Calculated properties

Formula  Space group  Case  Theory  Remark  Result
EuB6  Pm-3m  -  PBEsol  -  density of states within about 0.4 eV of the Fermi energy 1.004 states/eV per atom; spin polarization P close to the Fermi level 95.21 %; maximum spin magnetic moment on a single atom 6.480 Bohr magnetons
V4Zn5  I4/mmm  -  PBEsol  doubtful: the average over energy may be far from the value at the Fermi level itself, and can even change the other way  density of states within about 0.4 eV of the Fermi energy 0.629 states/eV per atom
TiAu2  I4/mmm  -  PBEsol  -  density of states within about 0.4 eV of the Fermi energy 0.642 states/eV per atom; spin polarization P close to the Fermi level 21.27 %; maximum spin magnetic moment on a single atom 0.227 Bohr magnetons
RuCo2NiSi8  Cmmm  -  optB88-vdW  -  density of states within about 0.4 eV of the Fermi energy 0.336 states/eV per atom
Ti4IrNi3Si4  Pm  neutral vacancy on the Ti sublattice (next to 2 Ir, 4 Ni and 5 Si), 24 atoms/cell  r2SCAN  -  density of states within about 0.4 eV of the Fermi energy 0.652 states/eV per atom
ScSn3  P63/mmc  Lu substitutional on Sc, 16.7% Lu-doped  PBEsol  -  density of states within about 0.4 eV of the Fermi energy 0.565 states/eV per atom
PbGe3  P-4m2  Sb substitutional on Pb, sublattice concentration 1/8  RPBE  -  density of states within about 0.4 eV of the Fermi energy 0.152 states/eV per atom
HfMoN2  P-6m2  neutral N vacancy (next to 2 Hf and 3 Mo), 32-atom cell  LDA  -  density of states within about 0.4 eV of the Fermi energy 0.465 states/eV per atom
Sn3CGe2  P3m1  Sb substitutional on Sn (next to 4 Ge), sublattice concentration 1/12  r2SCAN  -  density of states within about 0.4 eV of the Fermi energy 0.171 states/eV per atom
Rh3Pb2Se2  R-3m  neutral vacancy on the Se sublattice, 28 atoms/cell  r2SCAN  -  density of states within about 0.4 eV of the Fermi energy 0.509 states/eV per atom
Hf2TiSe6  C2/m  neutral vacancy on the Se sublattice (next to 1 Hf and 2 Ti), 27 atoms/cell  rev-vdW-DF2  -  density of states within about 0.4 eV of the Fermi energy 0.402 states/eV per atom
HfNbS4  P-3m1  -  r2SCAN+rVV10  -  density of states within about 0.4 eV of the Fermi energy 0.325 states/eV per atom
TiV3O8  Immm  -  r2SCAN  -  density of states within about 0.4 eV of the Fermi energy 0.442 states/eV per atom; spin polarization P close to the Fermi level 99.79 %; maximum spin magnetic moment on a single atom 0.879 Bohr magnetons
NaTlIn2C2  P-6m2  Pb substituting for Tl, 1 in 4  PBEsol  -  density of states within about 0.4 eV of the Fermi energy 0.276 states/eV per atom
TaMoN2  P3m1  -  PBEsol  -  density of states within about 0.4 eV of the Fermi energy 0.330 states/eV per atom
ordered Ge0.375Sn0.625  Cm  -  PBEsol  -  density of states within about 0.4 eV of the Fermi energy 0.182 states/eV per atom